| Compound | Space group | System | Method | Remark | Result |
|---|---|---|---|---|---|
| Ag₃Sc₃HfS₈ | C2/m | - | r2SCAN | - | hydrostatic bulk modulus 10.1 GPa |
| 19H-SiC | P3m1 | - | r2SCAN | signs depend on the cell's orientation | ionic part of the EO coefficient r51 -0.24 pm/V |
| BiCu₃Ni₄O₁₂ | Im3̄ | - | r2SCAN | - | spin-wave exchange stiffness D 366 meV Å²; exchange stiffness 3.1 pJ/m |
| GdAu₂Zn₃ | P6/mmm | - | r2SCAN | - | V_zz(Au) -12.2 ×10²¹ V/m²; gold electric field gradient (EFG) asymmetry parameter 0.00 |
| BaFe₄Sb₂O₁₂ | I4/m | - | r2SCAN + spin-orbit coupling | - | m_L(Fe) with spins along the c direction 0.016 μB; m_orb(Fe) for M ∥ a 0.015 μB |
| TiRhIrIn | I4̄m2 | - | r2SCAN | - | V_zz(Rh) 1.90 ×10²¹ V/m² |
| Cs₂Rh₂NpS₆ | C2/m | - | r2SCAN+rVV10 | - | centre of gravity of the occupied Cs 5p states with respect to the top of the valence band -9.21 eV; centre of gravity of the occupied Rh 4d states with respect to the top of the valence band -2.60 eV |
| NbMoRhIr | Pmmm | - | r2SCAN | - | magnitude of the Ir quadrupole coupling constant 44.4 MHz; highest-frequency Ir NQR line 23.2 MHz |
| Bi₁₂SnO₂₀ | I23 | Mn(Sn), growth conditions most conducive to defect formation | r2SCAN with HSE06 band edges | - | ΔH_f (E_F = E_VBM + E_g/2) -0.76 eV |
| Ho₃Co₂Zn₄ | C2/m | - | r2SCAN | - | magnon velocity (minimum) 94 km s⁻¹ |
| Au₂SiSb | R3̄m | - | r2SCAN | - | V_zz(Au) 0.52 ×10²¹ V/m²; gold electric field gradient (EFG) asymmetry parameter 0.00; magnitude of the Au quadrupole coupling constant 6.83 MHz; highest-frequency Au NQR line 3.41 MHz |
| AgMoO₂(PO₄) | P2₁/c | Nb(Mo), site 4e, (x, y, z) = (0.38, 0.6, 0.13), μ limit with the lowest defect E_form | r2SCAN with HSE06 band edges | - | ΔH_f (E_F = E_VBM + E_g/2) 1.25 eV |
| Ca₂Al₂Sn₂O₉ | Pbcn | v(Sn) | r2SCAN with HSE06 band edges | - | no. of unpaired e⁻ (charge +4) 2 |
| AgCu(BF₄)₂ | P3̄m1 | - | r2SCAN + spin-orbit coupling | The undoped crystal's own electrons and holes change the coefficient by 10 μV/K or more up to 10¹⁹ per cm³ at 600 K and up to 10²⁰ at 900 K, and the second set's often at heavier doping and lower temperature too. Those values, of which some even have their sign reversed, hang on the gap, and on giving electrons and holes the same relaxation time. r2SCAN usually makes a gap too narrow. HSE06 gives these bands a gap of 3.28 eV; The holes are so heavy that they may hop rather than move in bands, which the calculation assumes | Seebeck coefficient S (undoped, DOS scattering, 600 K) -844 μV/K |
| VAu2 | Immm | - | r2SCAN | - | magnon velocity (minimum) 27 km s⁻¹ |
| I-42d ZnSnP2(101) on I-42d CuAlSe2(101), fit 2 | - | - | HSE06 | this method missed its lab check | barrier height for holes going from ZnSnP₂ to CuAlSe₂ 0.25 eV; barrier height for electrons going from CuAlSe₂ to ZnSnP₂ -0.33 eV |
| CoPt₅ | Cmmm | neutral v(Pt), Pt-rich growth conditions, 2c site at fractional coordinates (0.5, 0, 0.5) | r2SCAN | ends as Co on Pt's site beside a vacancy of Co | Δμ_tot -1.5 μB |
| SrSn₄Te₅ | Immm | - | r2SCAN + spin-orbit coupling | The undoped crystal's own electrons and holes change the coefficient by 10 μV/K or more up to 10¹⁸ per cm³ at 600 K and up to 10¹⁹ at 900 K, and the second set's often at heavier doping and lower temperature too. Those values hang on the gap, and on giving electrons and holes the same relaxation time. r2SCAN usually makes a gap too narrow. HSE06 gives these bands a gap of 0.48 eV | intrinsic S_bb(300 K) 33 μV/K; intrinsic S_bb(600 K) -27 μV/K; intrinsic S_bb(900 K) -38 μV/K |
| PtAu₂In₄ | P1̄ | 197Au Mössbauer spectroscopy | r2SCAN | - | quadrupole splitting (QS) at the Au site -2.88 mm/s; V_zz(Au) -27.1 ×10²¹ V/m²; gold electric field gradient (EFG) asymmetry parameter 0.05 |
| Sr₃Rh₈B₆ | Fmmm | hole carriers | r2SCAN + spin-orbit coupling | The undoped crystal's own electrons and holes change the coefficient by 10 μV/K or more up to 10²¹ per cm³ at 300 K, up to 10²¹ at 600 K and up to 10²¹ at 900 K, and the second set's often at heavier doping and lower temperature too. Those values, of which some even have their sign reversed, hang on the overlap, and on giving electrons and holes the same relaxation time. r2SCAN can close a real gap | Seebeck coefficient α for a doping density of 1e+18/cm³ at 600 K 3 μV/K; Seebeck coefficient α for a doping density of 1e+19/cm³ at 600 K 3 μV/K |
| KMn₃FeO₈ | Cm | - | r2SCAN | - | Néel temperature 143 K; molecular-field ordering temperature 295 K; paramagnetic Curie temperature θ_p -293 K; magnon energy bandwidth 65 meV; spin-wave velocity along the fastest direction 12 km s⁻¹; magnon velocity (minimum) 4.1 km s⁻¹ |
| Ba₅Hf₄S₁₃ | I4/mmm | conduction electrons | HSE06 + spin-orbit coupling | - | max. power factor/τ (Seebeck magnitude ≥ 100 μV/K, T = 900 K) 19 ×10¹⁰ W/(m K² s) |
| K₄Ce₃InS₈ | R3̄m | - | r2SCAN+rVV10 | - | average partial charge on potassium by Bader partitioning 0.80 e; average partial charge on cerium by Bader partitioning 1.89 e; average partial charge on indium by Bader partitioning 1.40 e; average partial charge on sulfur by Bader partitioning -1.29 e |
| Y3Mg2Au3 | P63/mcm | 197Au Mössbauer spectrum | r2SCAN | - | quadrupole splitting (QS) at the Au site -0.97 mm/s; V_zz(Au) -8.33 ×10²¹ V/m²; gold electric field gradient (EFG) asymmetry parameter 0.77 |
| Sr₂ZnHfS₅ | Cmc2₁ | - | r2SCAN + spin-orbit coupling | - | intrinsic conductivity normalised by the relaxation time τ at 600 K 1.1e-05 ×10¹⁸ per Ω m s |
| Y₂FeAl₃ | R3̄m | - | r2SCAN | - | spin polarization P at the Fermi energy -7 % |
| h-BN | P63/mmc | C on N's site next to a vacancy of N | r2SCAN | C_N–v_N(-1) is lower with its parts further apart | E_b (positive = bound) for C(N)⁻¹ + v(N)⁰ → (C(N)–v(N))⁻¹ 0.53 eV |
| C₄H₂KN₃O | P2₁/c | conduction electrons | HSE06 + spin-orbit coupling | The electrons are so heavy that they may hop rather than move in bands, which the calculation assumes | Seebeck coefficient α for a doping density of 1e+18/cm³ at 600 K -762 μV/K; Seebeck coefficient α for a doping density of 1e+19/cm³ at 600 K -564 μV/K; Seebeck coefficient α for a doping density of 1e+20/cm³ at 600 K -365 μV/K; Seebeck coefficient α for a doping density of 1e+21/cm³ at 600 K -161 μV/K |
| TlAgHgS2 | C2/m | - | r2SCAN+rVV10 | - | magnitude of the Hg quadrupole coupling constant 527 MHz; highest-frequency Hg NQR line 265 MHz |
| CePtIn | P-62m | - | r2SCAN | - | V_zz(In) 1.10 ×10²¹ V/m²; magnitude of the In quadrupole coupling constant 20.4 MHz; highest-frequency In NQR line 3.12 MHz |
| HgCdTeS | R3m | conduction electrons | HSE06 + spin-orbit coupling | - | Seebeck coefficient α for a doping density of 1e+18/cm³ at 300 K -89 μV/K; Seebeck coefficient α for a doping density of 1e+19/cm³ at 300 K -56 μV/K |
| AgIn₃P₂Se₂ | P4̄m2 | Gd(Ag), growth conditions most conducive to defect formation | r2SCAN+rVV10 with HSE06 band edges | further charges may be stable | ΔH_f (E_F = E_VBM + E_g/2) 1.22 eV |